Calculated properties

* yttrium tantalate in Cmmm: PBEsol (remark: doubtful) effective mass of electrons 0.85 m0